{"compound": "Ti₂AlB₆", "space_group": "P6/mmm", "method": "r²SCAN", "net spin moment [μB per atom]": 0.00}
{"compound": "CsGaSe₂", "space_group": "C2/c", "method": "r²SCAN", "net spin moment [μB per atom]": 0.00}
{"compound": "BaVO2(PO4)", "space_group": "P21/c", "method": "r²SCAN", "net spin moment [μB per atom]": 0.00}
{"compound": "ordered MnCoNiGe₀.₂₅Si₀.₇₅", "space_group": "P4mm", "method": "r²SCAN", "net spin moment [μB per atom]": 1.29}
{"compound": "Mg₁₃Ni₄TcO₁₈", "space_group": "P4/nmm", "method": "r²SCAN+U", "remark": "the magnetic order is undecided", "net spin moment [μB per atom]": 0.00}
{"compound": "ε-Fe2N-type divanadium carbide", "method": "r²SCAN", "net spin moment [μB per atom]": 0.00}
{"compound": "Li8Ti12B32Br", "space_group": "R-3m", "method": "r²SCAN", "net spin moment [μB per atom]": 0.00}
{"compound": "Al2GeSb2SiO12", "space_group": "Cmm2", "method": "r²SCAN+rVV10", "net spin moment [μB per atom]": 0.00}
{"compound": "InSb₃(PO₄)₆", "space_group": "Pc", "method": "HSE06", "net spin moment [μB per atom]": 0.00}
{"compound": "Li4TlBiO6", "space_group": "P2/c", "method": "r²SCAN", "net spin moment [μB per atom]": 0.00}
{"compound": "K8Ba8Nb8TeS31", "space_group": "P1", "method": "HSEsol", "net spin moment [μB per atom]": 0.00}
{"compound": "Zn75In4Cr25N104", "space_group": "P1", "method": "r²SCAN", "net spin moment [μB per atom]": 0.00}